Calculated properties

With PBEsol, we obtain for Re_4 on low-temperature (α) cristobalite SiO2(101), 4.9 F·nm⁻² (lowest-energy geometry found, no chemical reaction with the support) (remark: the same calculation in r2SCAN+rVV10 missed its lab check; rests on an intact structure that is metastable against reacting with the surface) an E_b = [n E_adatom/slab − E_cluster/slab − (n − 1) E_slab]/n of 3.96 eV, a reaction energy for cluster(N) → cluster(N−1) + isolated adatom, all adsorbed of 6.39 eV, a formation energy per metal atom (reference: bulk metal) of 4.77 eV and a per-atom atomization energy of the supported cluster, to free atoms and the bare surface of 4.01 eV.